* CaAuGa (C2/m), (100) surface, 7.7 Å film: PET-MAD-S 1.6 (machine-learned potential) surface energy γ 1.06 J m-2
* SrAgP (P63/mmc), (11-20) surface, 6.5 Å film: HSE06 surface energy γ 0.96 J m-2
* Ca6NiAs2 (P-62m), (10-10) surface, 6.8 Å film: PET-OMat-S (machine-learned potential) surface energy γ 0.39 J m-2
* BaCu4P2 (R-3m), (10-11) slab, 3.4-Å-thick slab: PET-MAD-S 1.6 (machine-learned potential) surface energy γ 1.11 J m-2
* magnesium cyanamide (MgCN2) (Pnma), (010) slab, 4.9-Å-thick slab: LDA (remark: doubtful: it includes the strain energy of another functional's geometry) surface energy γ 1.00 J m-2
* TlHfSe2Cl (P2_1/m), (010) slab, 11.3-Å-thick slab: HSE06 surface energy γ 0.27 J m-2
* ordered Mg0.25Cd0.75Te (Cm), (010) slab, 11.5-Å-thick slab: PET-MAD-S 1.6 (machine-learned potential) surface energy γ 0.28 J m-2
* ScZrTe (P4/nmm), (100) slab, 12.2-Å-thick slab: PET-OMat-S (machine-learned potential) surface energy γ 0.96 J m-2
* Co2NiAl5 (I4mm), (100) slab, 5.9-Å-thick slab: PBEsol surface energy γ 1.67 J m-2
* ScTi2Ru3 (P4/mmm), (110) slab, 8.7-Å-thick slab: PET-MAD-S 1.6 (machine-learned potential) surface energy γ 2.64 J m-2
* Rb2K2BeAs2 (R-3m), (11-20) slab, 14.2-Å-thick slab: WC (remark: doubtful: it includes the strain energy of another functional's geometry) surface energy γ 0.37 J m-2
* Ag3Al5 (P4/mmm), (110) slab, 8.1-Å-thick slab: EAM (force field) surface energy γ 0.96 J m-2